Calculations on YZr3Fe8 (space group R3m) with r²SCAN yield an average volume of yttrium atoms by Bader partitioning of 14.2 Å3, an average volume of zirconium atoms by Bader partitioning of 15.0 Å3 and an average volume of iron atoms by Bader partitioning of 15.6 Å3.
With r²SCAN, we obtain for Sc6AsP5 (space group C2/m) an average volume of scandium atoms by Bader partitioning of 10.6 Å3, an average volume of arsenic atoms by Bader partitioning of 28.6 Å3 and an average volume of phosphorus atoms by Bader partitioning of 27.3 Å3.
Calculations on scandium titanium nickel nitride (Sc2Ti4Ni3N3) (space group C2/c) with r²SCAN yield an average volume of scandium atoms by Bader partitioning of 10.6 Å3, an average volume of titanium atoms by Bader partitioning of 9.2 Å3, an average volume of nickel atoms by Bader partitioning of 18.2 Å3 and an average volume of nitrogen atoms by Bader partitioning of 11.8 Å3.
With r2SCAN+U, we obtain for lead nickel fluoride (PbNi2F6) (space group P-31m) an average volume of lead atoms by Bader partitioning of 22.2 Å3, an average volume of nickel atoms by Bader partitioning of 8.8 Å3 and an average volume of fluorine atoms by Bader partitioning of 14.5 Å3.
Calculations on intermetallic Mg3Ag4Ga (space group R-3m) with r²SCAN yield an average volume of magnesium atoms by Bader partitioning of 6.1 Å3, an average volume of silver atoms by Bader partitioning of 26.0 Å3 and an average volume of gallium atoms by Bader partitioning of 17.8 Å3.
Calculations on tungsten molybdenum selenide (W7MoSe16) (space group P-6m2) with r2SCAN+rVV10 yield an average volume of tungsten atoms by Bader partitioning of 14.2 Å3, an average volume of molybdenum atoms by Bader partitioning of 13.7 Å3 and an average volume of selenium atoms by Bader partitioning of 23.9 Å3.
With r²SCAN, we obtain for intermetallic Ca2CuIn8 (space group P4/mmm) an average volume of calcium atoms by Bader partitioning of 14.3 Å3, an average volume of copper atoms by Bader partitioning of 16.9 Å3 and an average volume of indium atoms by Bader partitioning of 27.7 Å3.
Calculations on Ag5Zn6 (space group Immm) with r²SCAN yield an average volume of silver atoms by Bader partitioning of 17.9 Å3 and an average volume of zinc atoms by Bader partitioning of 14.3 Å3.
Calculations on nickel rhodium telluride (Ni8RhTe8) (space group Fm-3m) with r²SCAN yield an average volume of nickel atoms by Bader partitioning of 13.9 Å3, an average volume of rhodium atoms by Bader partitioning of 18.2 Å3 and an average volume of tellurium atoms by Bader partitioning of 27.4 Å3.
With r²SCAN, we obtain for intermetallic Sr2Mg12Ag7 (space group P-6) an average volume of strontium atoms by Bader partitioning of 21.6 Å3, an average volume of magnesium atoms by Bader partitioning of 9.0 Å3 and an average volume of silver atoms by Bader partitioning of 46.1 Å3.
Calculations on strontium silver gold germanide (Sr2AgAu3Ge4) (space group P-4m2) with r²SCAN yield an average volume of strontium atoms by Bader partitioning of 18.9 Å3, an average volume of silver atoms by Bader partitioning of 20.7 Å3, an average volume of gold atoms by Bader partitioning of 25.8 Å3 and an average volume of germanium atoms by Bader partitioning of 19.8 Å3.
Calculations on Ag3Bi3ZrSe8 (space group R-3m) with r2SCAN+rVV10 yield an average volume of silver atoms by Bader partitioning of 19.4 Å3, an average volume of bismuth atoms by Bader partitioning of 23.6 Å3, an average volume of zirconium atoms by Bader partitioning of 13.8 Å3 and an average volume of selenium atoms by Bader partitioning of 29.8 Å3.